At the r2SCAN+rVV10 level, CeKTe2 in No. 166 shows a Ce–Te nearest-neighbor distance of 3.21 Å and a K–Te nearest-neighbor distance of 3.51 Å.
At the DFT-r2SCAN level, GaHO4Sr3 in No. 140 shows a Ga–O nearest-neighbor distance of 1.85 Å, a Sr–O nearest-neighbor distance of 2.42 Å and a Sr–H nearest-neighbor distance of 2.52 Å.
According to r2SCAN+rVV10, C14H10F2O4S2 in P-1 has a C–H nearest-neighbor distance of 1.08 Å, a C–F nearest-neighbor distance of 1.33 Å, a distance between nearest carbon atoms of 1.36 Å, a C–O nearest-neighbor distance of 1.40 Å and a C–S nearest-neighbor distance of 1.72 Å.
According to r2SCAN+rVV10, CeLiPo2 in No. 166 has a Li–Po nearest-neighbor distance of 3.14 Å and a Ce–Po nearest-neighbor distance of 3.27 Å.
At the r2SCAN+U level, K3Cu2ZnF9 in C2 shows a Cu–F nearest-neighbor distance of 1.89 Å, a Zn–F nearest-neighbor distance of 1.97 Å and a K–F nearest-neighbor distance of 2.71 Å.
According to DFT-r2SCAN, LaScSi in No. 139 has a Sc–Si nearest-neighbor distance of 2.90 Å and a La–Si nearest-neighbor distance of 3.23 Å.
According to DFT-r2SCAN, MnS4V2 in No. 12 has a V–S nearest-neighbor distance of 2.34 Å and a Mn–S nearest-neighbor distance of 2.52 Å.
At the DFT-r2SCAN level, AlMg2Rh4Sn in No. 123 shows a Mg–Rh nearest-neighbor distance of 2.64 Å, a Rh–Al nearest-neighbor distance of 2.64 Å and a Rh–Sn nearest-neighbor distance of 2.70 Å.
At the r2SCAN+U level, La5MnOs3O16 in P-1 shows an Os–O nearest-neighbor distance of 1.94 Å, a Mn–O nearest-neighbor distance of 2.12 Å and a La–O nearest-neighbor distance of 2.41 Å.
At the DFT-r2SCAN level, PdSc2 in No. 62 shows a Sc–Pd nearest-neighbor distance of 2.67 Å.
According to r2SCAN+rVV10, Br5HgPt in No. 15 has a Pt–Br nearest-neighbor distance of 2.45 Å and a Hg–Br nearest-neighbor distance of 2.70 Å.
According to r2SCAN+rVV10, Cl6LaNa2Tl in No. 146 has a Na–Cl nearest-neighbor distance of 2.72 Å, a La–Cl nearest-neighbor distance of 2.80 Å and a Tl–Cl nearest-neighbor distance of 3.10 Å.
According to r2SCAN+rVV10, C10H10CoI in No. 63 has a C–H nearest-neighbor distance of 1.08 Å, a Co–C nearest-neighbor distance of 2.01 Å and a H–I nearest-neighbor distance of 3.00 Å.
According to DFT-r2SCAN, Co2S3 in No. 167 has a Co–S nearest-neighbor distance of 2.23 Å.
At the r2SCAN+U level, BiCrO4 in No. 70 shows a Cr–O nearest-neighbor distance of 1.70 Å and a Bi–O nearest-neighbor distance of 2.40 Å.
According to DFT-r2SCAN, SmCH in C2/m has a distance between nearest carbon atoms of 1.30 Å and a Sm–H nearest-neighbor distance of 2.29 Å.
At the r2SCAN+rVV10 level, Cl7NpRb3 in No. 8 shows a Np–Cl nearest-neighbor distance of 2.65 Å and a Rb–Cl nearest-neighbor distance of 3.10 Å.
According to DFT-r2SCAN, Ra3Sc2O5F2 in I4/mmm has a Sc–O nearest-neighbor distance of 2.01 Å, a Sc–F nearest-neighbor distance of 2.46 Å and a Ra–O nearest-neighbor distance of 2.72 Å.
At the DFT-r2SCAN level, AuMg6Pt2 in No. 71 shows a Mg–Pt nearest-neighbor distance of 2.69 Å and a Mg–Au nearest-neighbor distance of 2.76 Å.
According to r2SCAN+rVV10, FrNa5P2 in No. 71 has a Na–P nearest-neighbor distance of 2.74 Å and a Fr–Na nearest-neighbor distance of 3.86 Å.
At the r2SCAN+rVV10 level, CaIn5Bi2 in Pbam shows an In–Bi nearest-neighbor distance of 3.24 Å, a distance between nearest indium atoms of 3.24 Å and a Ca–Bi nearest-neighbor distance of 3.40 Å.
According to DFT-r2SCAN, O6Pt2Rb3 in No. 148 has a Pt–O nearest-neighbor distance of 2.01 Å and a Rb–O nearest-neighbor distance of 2.80 Å.
At the r2SCAN+rVV10 level, Ca2Mg(NO3)6·12H2O in R-3 shows a H–O nearest-neighbor distance of 0.97 Å, a N–O nearest-neighbor distance of 1.23 Å, a Mg–O nearest-neighbor distance of 2.07 Å and a Ca–O nearest-neighbor distance of 2.42 Å.
At the r2SCAN+rVV10 level, Rb4S4V in No. 137 shows a V–S nearest-neighbor distance of 2.23 Å and a Rb–S nearest-neighbor distance of 3.35 Å.